Simulation summary

Q: What does r2SCAN on HSE06 geometries give for Pt on the Al site in w-AlN (charge +1, spin 1, about C3v symmetry, nucleus: Pt with 4 N at 2.03 to 2.05 Å, part of the defect and with the most spin) (remark: transition-metal guests' couplings missed their lab check; the orbital term is left out, and may be large; in a test radical the isotropic part was over 25% off the all-electron value)?
A: The anisotropic ¹⁹⁵Pt hyperfine coupling constant b (A∥ = a + 2b) is -214 MHz.